First-principles data

r2SCAN+rVV10 gives LiSrSeBr in R-3m an electron density of states mass of 1.5 m_e, an effective density of conduction states at 300 K of 4.6e+19 per cm³, a distance to the next conduction band of 0.23 eV, a hole mass of 2.1 m_e, a hole density of states mass of 3.7 m_e and an effective density of valence states at 300 K of 1.8e+20 per cm³.
r2SCAN meta-GGA predicts that Ca₅Ag₄Sn in P4/mmm has an absorption of a small sphere in water (400 to 700 nm) of 39 μm²/μm³ and an absorption of a small sphere in water (700 to 1350 nm) of 5.4 μm²/μm³.
r2SCAN+U predicts that Cu₂CoMn₃(PO₄)₆ in P1 has a bulk over shear modulus of 2.74, a longitudinal sound speed of 7.49 km/s, a transverse sound speed of 3.71 km/s, a mean sound speed of 4.16 km/s, a Debye temperature of 547 K and a minimum lattice thermal conductivity of 1.6 W/(m K).
r2SCAN meta-GGA predicts that Ca₂Rh₂Zn₃ in C2/m has a mean Bader charge (Ca) of 1.35 e, a mean Bader charge (Rh) of -1.21 e and a mean Bader charge (Zn) of -0.09 e.